Computed values

Crystal; Space group; System; Method; Remark; Result
Ca4RhAg3; R-3m, rhombohedral; Fe on the Rh site (Fe_{Rh}), substituted fraction x = 1/4; PBEsol; doubtful; net spin magnetic moment per cell 2.324 Bohr magnetons
Ca3WO6; R-3, rhombohedral; Ta on the W site (Ta_{W}) (site 1 of 2), substituted fraction x = 1/4; SCAN+rVV10; -; "net spin magnetic moment per cell 1 Bohr magnetons; maximum site-projected spin moment 0.089 Bohr magnetons"